- pristine (110) facet of Ta, ordered monolayer of the carboxylic acid C9H18O2 (R-COOH → RCOO* + ½ H2, R = octyl): rev-vdW-DF2 (remark: not checked against measurements; a small difference, which magnifies errors; at one density or more, a carboxylate has bent over, and binds through its carbon too) reaction energy per added molecule (on going from 3.72 to 4.35 per nm², negative if favourable) -3.1 eV, reaction energy per added molecule (on going from 4.35 to 5.21 per nm², negative if favourable) -1.2 eV